{"formula": "P4/nmm WO3(001) on I4/mmm Sr2TiO4(001)", "xc": "r2SCAN+rVV10", "interfacial work of separation [J/m^2]": 0.437, "minimum distance across the interface d_min [Å]": 2.62, "interface dipole potential step ΔV [eV]": 1.43}
{"formula": "Tl7CaCd12Te8F17", "sg": "Imm2, No. 44", "xc": "r2SCAN+rVV10", "magnetic moment [μB per atom]": 0.00}
{"formula": "V(110)/Sr-terminated SrHfO3(101) (orthorhombic perovskite type)", "xc": "r2SCAN+rVV10 with HSE06 band edges", "Schottky barrier to the conduction band [eV]": 1.38}
{"formula": "Cu on GaSb(001)", "xc": "r2SCAN with HSE06 band edges", "remark": "this method failed a lab check: a barrier's change between two contacts on one III–V crystal; this method failed a lab check: a barrier's change between two nitrides or other such compounds on Si or Ge", "Schottky barrier to the conduction band [eV]": 0.373, "Schottky barrier to the valence band [eV]": 0.165, "expt.": "Cu on GaSb: Schottky barrier for electrons 0.47 eV (300 K, n-type; average where reported values spread)"}